DFT results

1. H at the Σ5 (310)[001] symmetric tilt grain boundary in fcc Ir, substituting for Ir 1.1 Å from the boundary plane, one solute atom per 0.94 nm²: r2SCAN (remark: this method missed its lab check; the solute relaxes over 1 Å off that site) segregation energy from an interstitial site in bulk Ir (negative if bound) 0.21 eV